First-principles data

When the reaction SiCl* + H* → HCl* + Si* on Si-terminated tetragonal WSi2(112) precovered with 14.5 O per nm² (slab cell with a surface area of 1.24 nm²) is calculated with rev-vdW-DF2 (remark: the layer has a lower arrangement that the search missed; the barrier may be too high, as the path starts above the reactants' lowest state; the surface itself rearranges; the layer rearranges into a higher form than its reference, and a lower one may exist; may include a further rebuilding of the surface), the TS Si···Cl distance (bond cleavage) is 2.81 Å, the TS Cl···H distance (bond formation) is 1.49 Å, the absolute value of the transition-state imaginary frequency, frozen slab is 266 cm⁻¹, the net Bader charge of the adsorbate at the transition state is 0.03 e and the E_ZPE(TS) − E_ZPE(IS) is -0.08 eV.